r²SCAN gives CsCdCO3H in P-6m2, no. 187 a density of 4.569 g/cm³, a mean distance to the nearest neighbour of 1.761 Å, a lattice constant a of 5.456 Å, a lattice constant c of 4.319 Å and a mean distance from the Cs site to its 6 nearest neighbours of 2.851 Å.

r²SCAN+SOC gives Ca3Zn3Cd in Imm2, no. 44 (remark: doubtful: it includes the strain energy of another functional's geometry) an energy of formation of -0.26 eV per atom.

r²SCAN+D3(BJ) predicts that C2F6Hg2O6S2 in P-1, no. 2 (at 6 GPa) has a longest distance from F to its first shell of neighbours of 1.332 Å and a change in volume of -18.19 %.

HSE predicts that In4AsSb3 in R3m, no. 160 (on the lattice of In4PSb3) has a density of states within about 0.2 eV of the Fermi level of 0.021 states/eV per atom.

MACE-MPA-0 (machine-learned potential) gives Ba4TiRuO8 in Cmmm, no. 65 a lowest optical phonon at the zone centre (negative if imaginary) of 74.55 cm⁻¹.

evGW@r²SCAN gives CsVCl6 in C2/m a computed smallest direct gap of 4.621 eV.

GGA-PBEsol gives Au2Ag6Bi in Immm a bulk modulus of 112 GPa.

rev-vdW-DF2 gives GaBr2 in C2/m, no. 12 a volume of 32.1 Å³ per atom.